{"compound": "nitrogen vacancy point defect sitting on the 180° wall between polar domains, wall plane (21-30), in GaN with the wurtzite (B4) structure", "system": "IDB* domain wall, kink-to-kink distance 2½ cells, step carried by the kinks already present, charge state q = +3, planar defect density of 1 per 87 Å² of wall", "method": "HSE06 on r2SCAN+rVV10 geometries", "remark": "not checked against measurements; one structure has almost no gap; an electronic state is unsure; uncorrected for its images' field, which can attract the wall", "E_bind (defect–wall, positive when attractive) [eV]": 0.437, "absolute energy difference between the two domains [eV]": 0.001}
{"compound": "β-Si3N4(0001) (NH2: 6.0 nm⁻², NH: 6.0 nm⁻²)", "system": "band of the antisymmetric Mo-F stretch of F bonded to Mo (mixed with the torsion of NH2 bonded to Si; the lower in wavenumber of 2 such; one mode per cell) at the reacting site after the step N-MoF5* + NH3 → N-MoF4(NH2)* + HF (earlier: MoF6 binds at N-H and loses F as HF; one surface proton had also moved), 1.5 nm² surface cell", "method": "DFT-PBEsol", "remark": "not checked against measurements; the product may have lower forms; less sure, as it couples to atoms that were held", "integrated IR absorption intensity per cell, polarised along the surface normal [km/mol]": 1.6}
{"compound": "adsorbate-free Mo(110)", "system": "one impact of a neutral 5 eV Cl atom, normal incidence, aimed 0.1 Å from the topmost Mo atom, impact parameters 0.10 Å to top-layer Mo and 1.47 Å to Mo lying 2.1 Å below the top, slab temperature 0 K, at maximum force on the projectile", "method": "RPBE on r2SCAN geometries", "remark": "not checked against measurements; one trajectory, not a mean", "relative potential energy (reference: substrate at rest, projectile far from the surface) [eV]": 4.01}
{"compound": "a-GaZnO (Ga:Zn = 1:2)", "system": "Ga atom (bonded to 4 O; 2.96 Å from the defect) at an O vacancy holding two H (charge 0; as two H on metals; the missing O was bonded to 1 Ga and 3 Zn; nearest metals Zn at 1.6 Å, Ga at 1.9 Å, Zn at 1.9 Å, Zn at 3.0 Å and Zn at 3.2 Å)", "method": "HSE06 on r2SCAN geometries", "remark": "such values missed their lab check; a learned potential made the glass", "C_Q(⁷¹Ga) [MHz]": 19.2}
{"compound": "TiO2(001) (anatase, hydroxylated, terminal OH at 4.7 nm⁻²)", "system": "C atom (in C6H6N; bonded to N and 2 C) of the adsorbed product of the step OH* + aniline → NHPh* + H2O, surface coverage 0.78 nm⁻²", "method": "HSE06 ΔSCF on r2SCAN+rVV10 geometries", "remark": "the real surface's full reconstruction is left out; the product may have lower forms", "carbon 1s ionisation energy referred to the adsorbate-free surface's vacuum level after calibration against a single measured line [eV]": 290.82}
{"compound": "HF/H3PO4-induced Si–O scission in Si(OH)2F-OSi(OH)3 (a cluster mimicking SiO2) in aqueous medium", "system": "explicit solvation by 3 extra waters, 1 molar etchant in preassociated form, associative channel", "method": "r2SCAN-D4/SMD//B3LYP-D4", "remark": "this method missed its lab check; in ωB97M-V/SMD it lies below a neighboring minimum, so is no barrier from that side", "Gibbs free energy of TS3 (Si-O bond cleavage) relative to the separated reactants at 25 °C [kJ/mol]": 30.9}
{"compound": "the gas-phase reaction P(NMe2)3 → PH(NMe2)2 + MeN=CH2", "method": "transition-state theory on ωB97M-V//PBE0-D3(BJ)", "remark": "not checked against measurements", "log10 of the high-pressure-limit unimolecular rate constant k∞ in s⁻¹ at 200 °C": -16.9, "log10 of the high-pressure-limit unimolecular rate constant k∞ in s⁻¹ at 300 °C": -11.5, "log10 of the high-pressure-limit unimolecular rate constant k∞ in s⁻¹ at 400 °C": -7.7}
{"compound": "neutral Sr atom interacting with a neutral I atom in vacuum", "system": "b = 0 trajectory on the lowest electronic state found, as a function of relative translational energy", "method": "scalar-relativistic CCSD(T)", "remark": "not checked against measurements", "turning-point distance for a collision energy of 1 eV [angstrom]": 2.244, "turning-point distance for a collision energy of 3 eV [angstrom]": 2.139, "turning-point distance for a collision energy of 10 eV [angstrom]": 1.919, "turning-point distance for a collision energy of 30 eV [angstrom]": 1.628, "turning-point distance for a collision energy of 100 eV [angstrom]": 1.269, "turning-point distance for a collision energy of 300 eV [angstrom]": 0.967}